[r2SCAN meta-GGA] c-BAs, Bi substitutional on B (BiB): closest bismuth–arsenic distance, charge state +2 = 2.48 Å, bismuth displacement from the lattice site in the +2 charge state = 0.10 Å, closest bismuth–arsenic distance, charge state +1 = 2.52 Å, bismuth displacement from the lattice site in the +1 charge state = 0.20 Å, closest bismuth–arsenic distance, charge state 0 = 2.52 Å, bismuth displacement from the lattice site in the 0 charge state = 0.43 Å